[scalar-relativistic MP2] pair of neutral Ni and Ru atoms in vacuum, lowest state found, impact parameter b = 0, vs. Ecm (remark: not checked against measurements): distance of closest approach at 1000 eV = 0.604 Å, distance of closest approach at 3000 eV = 0.4295 Å
[PBEsol on HSE06 geometries] diamond cubic silicon [Fd-3m], Si vacancy complexed with a Si vacancy (VSi–VSi), charge +1, spin 1/2, about C2h symmetry, nucleus: Si with 4 Si at 2.34 to 2.38 Å, 3.86 Å from the atom with the most spin, mean of 4 alike (remark: the ground state is unsure; not the lowest state that a search found): net spin within the atom's Voronoi cell = 0.018 electrons
[DFT (r2SCAN)] amorphous ternary oxide containing indium and gallium in a mole ratio of 1 to 1, O atom (bonded to 3 In and 1 Ga at 2.08 to 2.16 Å), quenched sample no. 2, free of defects (remark: such values missed their lab check; a learned potential made the glass): C_Q(¹⁷O) = 2.29 MHz, EFG asymmetry parameter η = 0.04
[hybrid DFT (HSE06)] hexagonal gallium nitride, F incorporated on the N sublattice complexed with a missing Ga atom (FN–VGa), charge +1, spin 1, about Cs symmetry, nucleus: Ga with 4 N at 1.92 to 1.95 Å, 1.92 Å from the atom with the most spin, mean of 2 alike (remark: the ground state is unsure; the isotropic part lacks core polarization): smallest-magnitude principal value of the ⁶⁹Ga hyperfine tensor = -51.4 MHz, gallium-69 hyperfine parameter along the principal axis of second-strongest coupling = -52.2 MHz, principal value of A(⁶⁹Ga) with the greatest magnitude = -53.1 MHz
[hybrid DFT (HSE06)] sinoite (disilicon dinitride oxide), missing N atom (VN), charge +2, spin 1/2, about C1 symmetry, nucleus: N with 3 Si at 1.68 to 1.75 Å, 3.21 Å from the atom with the most spin (remark: this charge is never the stable one): a_iso(¹⁴N) = 10.9 MHz, ¹⁴N dipolar HFCC A_dip (A∥ = A_iso + 2A_dip) = 5.01 MHz, e²Qq/h (¹⁴N) = -1.76 MHz, EFG asymmetry parameter η = 0.32, net spin within the atom's Voronoi cell = 0.090 electrons, l = 0 projected spin population in the atom's PAW sphere = 0.005 electrons
[r²SCAN-D4/SMD//B3LYP-D4] aqueous oxidation of the Si-Si bond of SiH(SiH3)2-SiH3 (a cluster model of silicon) by H2O2 with H3O⁺, concerted oxidation pathway, 3 extra explicit waters, 1 mol L⁻¹ pre-associated etchant (remark: this method missed its lab check): Gibbs free energy barrier at 25 °C (largest rise from the reactants or any preceding minimum) = 90.4 kJ mol⁻¹, log10 of the per-bond transition state theory rate in s⁻¹ at 25 °C with 1 M preformed etchant complex = -3.0
[HSE06-D3(BJ)//r²SCAN+rVV10] alpha-cristobalite SiO2 (101) surface, single silanol coverage 4.9 /nm², reaction O-H* + O-Hf(NEtMe)3* → (O)2Hf(NEtMe)2* + HNEtMe (later ligand exchange; following O-H* + Hf(NEtMe)4 → O-Hf(NEtMe)3* + HNEtMe; the grafted Hf is bonded to one O and one OH of the surface), surface supercell of 1.63 nm² (remark: not checked against measurements): reaction energy ΔEr to the isolated products = -0.18 eV, reaction energy to the separated products at the best site found = -0.35 eV, ΔE_rxn (adsorbed products, before desorption) = -0.40 eV, product desorption energy = 0.21 eV
[HSE06 (partly with r²SCAN force constants) + T-matrix and Boltzmann transport] 2H-aluminum nitride, Ta incorporated on the Al sublattice (TaAl), charge state +2, free-carrier scattering neglected, defect concentration 1 × 10²⁰ cm⁻³, T = 300 K, RTA (remark: the same calculation in r2SCAN missed its lab check on dopants that give free carriers; the defect's scattering is probably a little low): phonon frequency at 50% cumulative lattice thermal conductivity = 6.7 THz, phonon mean free path at 50% cumulative thermal conductivity = 42 nm
[r²SCAN ΔSCF on r²SCAN+rVV10 geometries] clean Mo(110), surface Mo atom (bonded to 10 Mo, and to Cl of the adsorbate; level with the adsorbate-free surface's top heavy atom; one of 8 alike) beside the adsorbed product of the step WCl4* → WCl3* + Cl* (earlier: WCl5 dissociates at its bond to Cl), surface coverage 0.89 nm⁻² (remark: its lab check passed, but had no case like this; the product may have lower forms): Mo 3d5/2 XPS peak position on a Fermi-referenced binding-energy scale calibrated with one measured line = 227.72 eV, ΔEB(Mo 3d5/2) relative to the substrate line = -0.17 eV, initial-state contribution to the substrate-referenced molybdenum 3d5/2 binding-energy shift = -0.02 eV, Mo 3d5/2 final-state shift vs. the substrate line = -0.15 eV
[ωB97M-V/C-PCM//B3LYP-D4] the aqueous cleavage of the Ge-H bond of GeF3-H by HF, 3 further explicit waters, etchant at 1 mol/L, an alternative to the lowest path found, associative path (remark: this method missed its lab check; rough, as a constrained structure stands in for a saddle; ωB97M-V's barriers for Ge and SiGe are far above those from measured etch rates): Gibbs free energy barrier at 25 °C (largest rise from the reactants or any preceding minimum) = 88.3 kJ mol⁻¹
[RPBE ΔSCF on r²SCAN+rVV10 geometries] clean (010) face of orthorhombic NiSi (Pnma, shortest axis b), surface Si atom (bonded to H, 4 Ni and Si; 0.2 Å above the adsorbate-free surface's top heavy atom) beside reacted PH3 (split into PH2 (on Si) and H (on Si)), surface coverage 0.89 nm⁻² (remark: its lab check passed, but had no case like this; the thin slab distorts; the surface is metastable, as it has a lower form; other products may be lower): Si 2p3/2 XPS peak position on a Fermi-referenced binding-energy scale calibrated with one measured line = 99.28 eV, ΔEB(Si 2p3/2) relative to the substrate line = -0.40 eV
[DFT (r2SCAN)] Ca-substituted m-phase Hf0.5Zr0.5O2 (P21/c) with a Ca cation fraction of 3.12% and a compensating O-vacancy fraction of 1.56%, in-plane cell vectors of the polar phase's (001) plane scaled by -2% biaxial strain, own orientation of lowest energy, one special quasi-random Zr16Hf15CaO63 cell (remark: not checked against measurements): average low-frequency dielectric constant at constant strain = 17.8, zero-frequency out-of-plane permittivity, strain-clamped, with the long axis along the film normal and an in-plane twofold axis = 15.4, ⟨ε∞⟩ = 4.67, ε_min^S (static, smallest principal value) = 15.0, intermediate principal clamped static permittivity ε^S = 18.9, ε_max^S (static, largest principal value) = 19.5
[RPBE on rescaled r²SCAN geometries] aluminum (Al) [Fm-3m], freestanding 0.55-nm-diameter nanowire oriented along the [100] direction, 6 atoms/cell, 300 K, I ∥ wire axis (remark: not checked against measurements; partly reconstructed from the ideal cut): ballistic electrical conductance for a chemical potential shift of -0.2 eV = 5.00 G₀, ballistic electrical conductance for a chemical potential shift of -0.1 eV = 5.00 G₀, ballistic electrical conductance for a chemical potential shift of +0.1 eV = 5.64 G₀, ballistic electrical conductance for a chemical potential shift of +0.2 eV = 6.06 G₀
[HSE06 on r²SCAN geometries] amorphous InGaZnO4 (cooled at 270 K/ps), Ga atom (bonded to 4 O; 2.62 Å from the defect) at interstitial H (charge -1; as H on metal; nearest metals Ga at 1.7 Å, In at 2.3 Å, Ga at 2.5 Å, Ga at 2.6 Å and Zn at 3.1 Å) (remark: such values missed their lab check; a learned potential made the glass; usually not the lowest form at this charge; the sign means little, as η is near 1): ⁷¹Ga QCC (C_Q) = -15.6 MHz
[DFT (r2SCAN)] amorphous In-Ga oxide (In:Ga = 3:1), In atom (neighbours O at 2.11, 2.11, 2.17, 2.17 and 2.24 Å; nearest metal In at 3.09 Å; 2.2 Å from the defect) at an O vacancy (charge +1; the missing O was bonded to 4 In; nearest metals In at 2.0 Å, In at 2.2 Å, In at 2.3 Å, In at 3.0 Å and Ga at 3.2 Å) (remark: a learned potential made the glass; it may ionize in a larger cell; this form is never the stable one in HSE06): site-projected s spin magnetisation (PAW sphere) = 0.013 electrons, l = 1 projected spin population in the atom's PAW augmentation sphere = 0.007 electrons, on-site d spin population (PAW sphere) = 0.005 electrons
[rev-vdW-DF2] reaction RuCl2(CO)3(g) + H2(g) → Ru(s) + 3 CO(g) + 2 HCl(g) (remark: this method missed its lab check, putting depositions too far uphill): ZPE-uncorrected reaction energy (electronic energies only) = 2.23 eV, reaction Gibbs energy at 200 °C with all gaseous species at partial pressures of 1 bar = 0.07 eV, reaction Gibbs energy at 300 °C with all gaseous species at partial pressures of 1 bar = -0.35 eV, reaction Gibbs energy at 400 °C with all gaseous species at partial pressures of 1 bar = -0.75 eV
[harmonic transition-state theory on r²SCAN+rVV10//rev-vdW-DF2] elementary step cyclo[CH(SiH3)CHCHCHCH]_ads → Cp_ads + SiH3_ads at the silicon-terminated NiSi2(111) surface (remark: the same calculation in rev-vdW-DF2 missed its lab check on barriers): log10(k1/s⁻¹), forward step, T = 200 °C = -1.5, log10(k1/s⁻¹), forward step, T = 300 °C = 1.1, log10(k1/s⁻¹), forward step, T = 400 °C = 3.0, log10 of the reverse rate constant in s⁻¹ at 300 °C, per site at unit coverages = -2.5, log₁₀ of the surface reaction probability per collision from the gas phase at 300 °C = -4.7
[HSE06 ΔSCF on r²SCAN geometries] 2H-tungsten disulfide, missing W atom complexed with a missing W atom (VW–VW), 2H polytype, at the measured lattice, charge 0, atom: W with 7 S at 2.39 to 2.83 Å, 2.8 Å from the defect (remark: such values missed their lab check, which had only other elements): ΔEB(W 4f) relative to the perfect crystal = 0.36 eV
[r²SCAN + a Boltzmann size-effect model] lithium (Li) [Fm-3m], (110) single crystal, in-plane transport perpendicular to [1-10], fully diffuse surface scattering (p = 0): electrical resistivity as a 5 nm thin film at 295 K = 18.2 uOhm cm, electrical resistivity as a 10 nm thin film at 295 K = 13.4 uOhm cm, electrical resistivity as a 20 nm thin film at 295 K = 10.9 uOhm cm
[DFT (r2SCAN)] indium arsenide (InAs) [F-43m], Zr solute atom at an In lattice site, coherent TB on (111),, rotation-type twin, total supercell charge +1: Bader charge of Zr at the site nearest the fault plane = 1.78 e, distance between zirconium and its closest atom, for Zr on the site nearest the fault plane = 2.61 Å, zirconium Bader net charge away from the fault (bulk-like site) = 1.78 e, dNN(Zr) far from the fault = 2.619 Å
[HSE06 on r²SCAN geometries] amorphous In-Ga-Zn oxide (In:Ga:Zn = 4:2:3), O atom (bonded to 4 In; 3.70 Å from the defect) at an O vacancy (charge +2; the missing O was bonded to 3 In and 1 Ga; nearest metals In at 2.0 Å, In at 2.4 Å, In at 2.7 Å, Ga at 2.9 Å and In at 3.2 Å) (remark: such values missed their lab check; a learned potential made the glass): C_Q(¹⁷O) = -2.09 MHz
[PBE0-D3(BJ) on r²SCAN+rVV10 geometries] amorphous SiOCN with 11% H (modelled as Si40O40N18C10H14), reaction Si-N + NH3 → Si-NH2 + H-N of one molecule with one Si-N bond, at one 1.77 Å bond picked as typical, with the attacked Si bonded to 1 O, 2 N and 1 C, and the leaving N to 3 Si at angles of 107° and 122° to the bond (remark: barely checked against measurements; the glass is a bond-switching model; probably about 0.2 eV too low, to judge by coupled cluster on molecules; leaves out any barrier to the bond's final parting): ΔE‡ (relative to the separated gas molecule and glass) = 3.44 eV
[HSE06 (partly with r²SCAN force constants) + T-matrix and Boltzmann transport] beta-silicon nitride, Li incorporated on the Si sublattice (LiSi), 1E20 defects/cc, defect charge -3, free-carrier scattering off (remark: the same calculation in r2SCAN missed its lab check on dopants that give free carriers; the defect's scattering is probably a little low; this method makes the pure crystal's conductivity far too high): avg. phonon-defect relaxation rate 1/τ_def (f = 2 THz) = 0.79 ns⁻¹, avg. phonon-defect relaxation rate 1/τ_def (f = 3 THz) = 9.2 ns⁻¹, avg. phonon-defect relaxation rate 1/τ_def (f = 4 THz) = 12 ns⁻¹, avg. phonon-defect relaxation rate 1/τ_def (f = 6 THz) = 120 ns⁻¹, avg. phonon-defect relaxation rate 1/τ_def (f = 8 THz) = 170 ns⁻¹, avg. phonon-defect relaxation rate 1/τ_def (f = 12 THz) = 140 ns⁻¹
[hybrid DFT (HSE06)] V_O in amorphous Ga-Zn-O (Ga:Zn = 2:1 at. ratio), EF at the CBM, referenced to ½O2 (remark: a learned potential made the glass; not checked against measurements): sample-to-sample σ of the lowest-site formation energy plus long-range migration barrier, q = +2 = 0.15 eV